Formula, Space group, Case, Theory, Remark, Mean density of states in a window of roughly ±0.4 eV centred on EF [states/eV per atom]
cubic NbMo3 intermetallic, #225, "manganese at the molybdenum position (next to 8 Mo), x_Mn = 8.33%", r2SCAN+rVV10, doubtful, 0.495
trigonal NbW3S7Te, #156, "neutral niobium self-interstitial, 36-atom simulation cell", r2SCAN+SOC, -, 0.340
tetragonal yttrium zirconium arsenide (YZrAs), #129, "bismuth at the arsenic position, 1 out of 8", DFT (LDA), -, 0.824
Ca3YAl8, P3m1, -, optB88-vdW, -, 0.534
trigonal AuAg3In2 intermetallic, #156, "magnesium at the silver position (site 4 of 6), 1 out of 24", HISS, -, 0.277
tetragonal calcium rhodium germanide (CaRhGe3), #107, "cadmium at the calcium position, 1 out of 5", revTPSS, -, 0.370
trigonal lanthanum vanadium nitride (LaVN2), #152, -, hybrid DFT (HSE06), -, 0.437
HfZr7Pt2Cu2, Cm, -, DFT-PBEsol, -, 0.747
rhombohedral platinum selenide (Pt3Se4), #166, "neutral interstitial nitrogen atom, 28-atom simulation cell", r2SCAN+rVV10, -, 0.361
ScZr3Zn8, P3m1, "neutral Sc-on-Zr antisite (next to 12 Zn and 4 Zr), 36-atom cell", SG4, -, 0.946
rhombohedral molybdenum cobalt silicide (MoCo3Si4), #146, "neutral molybdenum-on-silicon antisite defect (next to 6 Co, 1 Mo and 6 Si), 32-atom simulation cell", DFT (r2SCAN), -, 0.680
Nb13Rh3, Amm2, "Pt substituting for Rh (next to 11 Nb and 3 Rh), 1 in 6", DFT-PBEsol, -, 0.831